Simulation summary

1. tetragonal Ag$_4$Pd$_4$Pt [No. 139], under uniaxial strain of +2% in the [001] direction: PBEsol+DMFT calculated band-gap energy 0.0 eV